Al1 Sc2 Si2 [Immm, #71]
functional: PBEsol
formation energy per atom: -0.8 eV per atom